GGA-PBEsol predicts that Sr3Co2O5Cl2 in I4/mmm (+1% biaxial strain in the (001) plane) has a lattice strain perpendicular to the (001) planes of -1.356 %.

rev-vdW-DF2 gives trigonal Al1 Ge2 Sb1 Se5 in P3m1, trigonal an E_f of -0.40 eV atom⁻¹.